{"compound": "K2BeF4", "space_group": "Pnma", "method": "DFT-r2SCAN", "magnetization M [μ_B/atom]": 0.00}
{"compound": "Bi3 Na4 Pb1", "space_group": "Pmma, #51", "method": "r2SCAN+rVV10", "magnetization M [μ_B/atom]": 0.00}
{"compound": "C1 Fe3 W3", "space_group": "Fd3̄m, #227", "method": "DFT-r2SCAN", "magnetization M [μ_B/atom]": 1.09}
{"compound": "Cd1 O5 Se2", "space_group": "C2/c, #15", "method": "DFT-HSE06", "magnetization M [μ_B/atom]": 0.00}
{"compound": "Sb1 Sn1 Ti6", "space_group": "Pm3̄, #200", "method": "DFT-PBEsol", "magnetization M [μ_B/atom]": 0.00}
{"compound": "Lu1 Na3 O8 P2", "space_group": "C2/m, #12", "method": "r2SCAN0", "magnetization M [μ_B/atom]": 0.00}
{"compound": "O1-LiTiS₂", "method": "r2SCAN+rVV10", "remark": "the magnetic order is undecided", "magnetization M [μ_B/atom]": 0.21}
{"compound": "ordered MgSe₀.₅S₀.₅", "space_group": "Pna2₁, #33", "method": "DFT-HSE06", "magnetization M [μ_B/atom]": 0.00}
{"compound": "Ba3 O1 Sb1", "space_group": "Pm3̄m, #221", "method": "r2SCAN+rVV10", "magnetization M [μ_B/atom]": 0.00}
{"compound": "Cr1 N2 Ti1", "space_group": "R3̄m, #166", "method": "DFT-r2SCAN", "magnetization M [μ_B/atom]": 0.51}
{"compound": "As2 Cs2 Ge1", "space_group": "Ibam, #72", "method": "vdW-DF-cx", "magnetization M [μ_B/atom]": 0.00}
{"compound": "LuGaO3", "space_group": "P63cm", "method": "PBE0", "magnetization M [μ_B/atom]": 0.00}